First-principles data

SrAu2SnSe4 [I222]
functional: r²SCAN+rVV10 and r²SCAN
remark: signs depend on the cell's orientation
e14: 0.40 C/m²
e25: 0.06 C/m²
e36: 0.76 C/m²